First-principles data

r2SCAN meta-GGA gives tetragonal Hf₂Pd (space group I4/mmm, tetragonal) a density of 13.31 g/cm³, an energy above competing phases of -46 meV/atom, a cohesive energy of 6.12 eV/atom and a states at Fermi level of 0.58 per eV per atom.
r2SCAN meta-GGA predicts that orthorhombic Ca₄Fe₂O₇ (space group Cmce, orthorhombic) has a density of 3.91 g/cm³, an energy above competing phases of 42 meV/atom and a cohesive energy of 5.51 eV/atom.
r²SCAN+rVV10 predicts that defect chalcopyrite ZnIn₂Se₄ has a density of 5.41 g/cm³, an energy above competing phases of -19 meV/atom and a cohesive energy of 3.28 eV/atom. In the lab, it shows a density of 5.44 g/cm³ (defect chalcopyrite).
r2SCAN meta-GGA predicts that trigonal Fe₇Ni₂ (space group P3̄m1, trigonal) has a density of 8.08 g/cm³, an energy above competing phases of 24 meV/atom, a cohesive energy of 4.70 eV/atom and a states at Fermi level of 0.58 per eV per atom.
r2SCAN meta-GGA predicts that Rh3Sn7 (space group Im-3m) has a density of 9.04 g/cm³, an energy above competing phases of 26 meV/atom, a cohesive energy of 4.21 eV/atom and a states at Fermi level of 0.38 per eV per atom.
r2SCAN meta-GGA gives rhombohedral Pd₃CuGa₄ (space group R3, rhombohedral) a density of 9.48 g/cm³, an energy above competing phases of 7 meV/atom, a cohesive energy of 3.95 eV/atom and a states at Fermi level of 0.16 per eV per atom.
r²SCAN+U gives orthorhombic Zn₂VO₄ (space group Imma, orthorhombic) a density of 5.52 g/cm³ and an energy above competing phases of 20 meV/atom. Experimentally, Zn2VO4 (Fd-3m) has a density of 5200 kg/m³.
r2SCAN meta-GGA gives orthorhombic Y₃Ni₂GaAl₈ (space group Immm, orthorhombic) (spin-restricted) a density of 4.41 g/cm³, a cohesive energy of 4.36 eV/atom and a states at Fermi level of 0.343 per eV per atom.